Simulation summary

r2SCAN meta-GGA run on Ni atom inserted into amorphous As2Se3, ground-state site in each structural model, averaged over models (remark: not checked against measurements; a learned potential made the glass; the guest binds to a flaw of the glass in some cells; charge or spin leaves the guest in some cells; inside a band) finished: transition level ε(3+/2+) measured from the VBM = -0.13 eV
HSE06-D3(BJ)//r2SCAN+rVV10 run on H-terminated Ge(111) (one H per surface Ge atom), etch step (*Ge)GeH2F → *GeH + GeHF(g) (GeHF leaving), computational cell spanning 1.25 nm² in the surface plane (remark: its k-points omit Γ, so the gap may be too wide) finished: calculated thin-slab bandgap (before the etch step, surface states included) = 1.82 eV, highest occupied level of the slab relative to the vacuum level before reaction = -5.00 eV, lowest unoccupied level of the slab relative to the vacuum level before reaction = -3.18 eV, calculated thin-slab band gap including surface states at the transition state = 1.73 eV, calculated electronic band gap of the thin slab model at the end of the step, including surface states, with any evolved gas removed = 1.82 eV, position of the slab's highest occupied electronic level after the step and loss of any gaseous product (vacuum level set to zero) = -4.87 eV
HSE06 hybrid DFT run on magnesia, Li at the Mg position next to B at the Mg position (Li_{Mg}–B_{Mg}), charge +1, spin 1/2, about Cs symmetry, nucleus: Mg with 6 O at 2.00 to 2.20 Å, 2.2 Å from the atom with the most spin (remark: HSE06, which gave the structure, may spread the hole too far; the isotropic part lacks core polarization) finished: principal value of A(²⁵Mg) with the lowest magnitude = 4.66 MHz, intermediate-magnitude principal value of the ²⁵Mg hyperfine tensor = 7.13 MHz, largest-magnitude ²⁵Mg A-tensor eigenvalue = 7.13 MHz
r2SCAN+rVV10 run on SiMe2(NMe2)2 adsorbed on a free monolayer of WS2, molecular adsorbate, areal density 0.72 nm⁻² finished: deformation energy of the substrate = 0.00 eV, deformation energy of the adsorbate = 0.08 eV, interaction energy of adsorbate and substrate frozen in their adsorbed geometries = -0.61 eV, nonlocal correlation contribution to the adsorption energy (dispersion) = -0.47 eV
HSE06 hybrid DFT run on cubic boron arsenide (F-43m), vacant B site next to C at the As position (Va_{B}–C_{As}), ground-state configuration in each charge state (remark: the spin is unsure; not checked against measurements) finished: defect relaxation volume in charge state -1 at EF = E_VBM = -12.2 Å³, Ω_rel for q = -1 with EF at the conduction-band minimum = -11.1 Å³, dE_f/dε_∥ ((001) biaxial strain, tension positive, charge state -1, EF = E_VBM) = 169 meV/%, lowest slope of formation energy vs. tensile strain among defect orientations, uniaxial stress along [110], charge -1, Fermi level at the valence band maximum = 27 meV/%, strain coefficient of the formation energy (tension positive) for uniaxial loading along [110] with free lateral relaxation, most positive over orientations, charge -1, Fermi level at EV = 138 meV/%
RPBE//rev-vdW-DF2 run on reaction Co(acac)3* → Co(CH3C(O)CHC(CH2)O)(acac)2* + H* on Co/Si-terminated CoSi(100) precovered with 5.1 Cl per nm², 1.56 nm² cell, acac: acetylacetonate finished: apparent activation barrier, referenced to the gas-phase reactant = 5.47 eV
GGA-PBEsol run on p(2×2)-O on Ru(0001) at a quarter monolayer in hcp hollows, band of the umbrella of CH3 bonded to Pt (the lower in wavenumber of 2 such; 2 modes per cell) at the reacting site after the step Pt(MeCp)Me3 → C9H15Pt* + H* (Pt(MeCp)Me3 dissociates at a C-H bond of the ring's methyl), cell covering 1.0 square nanometres (remark: such values missed their lab check in r2SCAN+rVV10; the product may have lower forms) finished: intensity-weighted band center in the harmonic approximation = 1183 cm-1
r2SCAN meta-GGA run on amorphous oxide with a metal composition of In:Ga:Zn = 5:1:6, O atom (bonded to 1 In and 3 Zn; 2.59 Å from the defect) at interstitial H (charge -1; as a hydroxyl; nearest metals Zn at 2.4 Å, In at 2.4 Å, Zn at 2.4 Å, In at 2.5 Å and Zn at 2.9 Å) (remark: not checked against measurements; a learned potential made the glass; the structure isn't a minimum in HSE06; it may ionize in a larger cell; metals trap two of the electrons, and in HSE06 such forms are almost never as stable as charge +1; without the cell's charged background, about 0.2 eV higher per unit of positive charge; with the core hole its sign may differ) finished: initial-state contribution to the O 1s binding energy shift from the average over O atoms in the defect-free film = -0.10 eV, ΔEB(O 1s, initial state) with respect to the same site in the defect-free cell = 0.03 eV
TASK run on In_i point defect near the interface of a-HfO2 on a-In3GaZn2O8, interface 1, 0.5 Å into a-HfO2, charge +3: bonded to 5 O, charge +1: bonded to 5 O + 1 Zn (remark: one site in one model; one charge is only metastable; includes a wider rearrangement of the stack; the defect moves or rebonds away from this site; the same calculation in HSE06 missed its lab check) finished: (+3/+2) charge transition level above the VBM of amorphous In3GaZn2O8 = 2.55 eV
LAK on r2SCAN geometries run on amorphous In-Zn-O with In:Zn = 1:2, O atom (bonded to 1 In and 3 Zn; to 2 In and 2 Zn without the defect; 3.62 Å from the defect) at interstitial H (charge -1; as a hydroxyl; nearest metals In at 2.5 Å, In at 2.6 Å, In at 2.8 Å, In at 2.9 Å and In at 3.3 Å) (remark: such values missed their lab check; a learned potential made the glass; metals trap two of the electrons, and in HSE06 such forms are almost never as stable as charge +1; includes a lasting rearrangement of the glass) finished: ¹⁷O quadrupole coupling C_Q (eQV_zz/h) = -1.92 MHz
LAK with a full core hole on r2SCAN geometries run on amorphous Ga-Zn-O with Ga:Zn = 2:1, O atom (neighbours Ga at 1.84 Å (which has 5 O), Zn at 1.90 Å (4 O), Zn at 1.93 Å (3 O)), defect-free, melt-quenched sample 8, broadened by 1 eV, energy scale aligned to the experimental peak of ZnO (remark: not checked against measurements; a learned potential made the glass) finished: maximum cross-section σ_max of the 1st of 2 O K-edge absorption peaks = 0.65 Mb, σ_abs at O K-edge peak 2 of 2 = 1.23 Mb
r2SCAN on HSE06 geometries run on sapphire (aluminum oxide), Cu interstitial defect next to N at the O position (Cu_{i}–N_{O}), charge +1, spin 1/2, about C1 symmetry, nucleus: O with 4 Al at 1.89 to 2.12 Å and 1 Cu at 2.04 Å, 2.04 Å from the atom with the most spin finished: quadrupolar coupling constant χ of oxygen-17 = 2.14 MHz, integrated spin magnetization in the atom's Voronoi volume = 0.037 electrons
optB88-vdW//rev-vdW-DF2 run on the reaction MoO2Br2* → MoOBr2* + O* on Si-terminated tetragonal MoSi2(112) precovered with 8.1 Cl per nm², 1.24 nm² cell (remark: the same calculation in rev-vdW-DF2 missed its lab check on clean surfaces' barriers; the layer has a lower arrangement that the search missed; the surface itself rearranges; the layer rearranges into a higher form than its reference, and a lower one may exist; may include a further rebuilding of the surface; it binds differently on the clean surface) finished: transition-state energy relative to that on the clean surface, both referenced to the gas phase = 2.03 eV
GGA-PBEsol run on single Cr adatom on fully H-passivated 4H-SiC(0001), one H on every outermost Si atom (remark: the same calculation in r2SCAN+rVV10 missed its lab check on metal adatoms) finished: adatom adsorption energy, E_ads = E(slab+atom) − E(slab) − E(atom) = -0.545 eV
RPBE//rev-vdW-DF2 run on the reaction Ni(CH2CHCH)* → Ni* + CH2CHCH* on Ni-terminated δ-Ni2Si(100) (axes b < a < c) precovered with 8.6 SiCl per nm², 1.05 nm² cell (remark: the layer has a lower arrangement that the search missed; the barrier may be far too high, as the path may not begin at the reactant's lowest pose; the saddle has no imaginary mode on a rigid slab; the layer rearranges into a higher form than its reference, and a lower one may exist) finished: transition-state energy relative to that on the clean surface, both referenced to the gas phase = 4.13 eV
RPBE//r2SCAN+rVV10 run on MgF2(110), ligand transfer F* + GaCl3 → Cl* + GaFCl2, which hands Cl to a top Mg atom (originally bonded to 5 F), 1.58 nm² cell (remark: r2SCAN+rVV10 missed its lab check on barriers; no saddle was found; the ligand ends on another atom) finished: Ea from the adsorbed state = 1.10 eV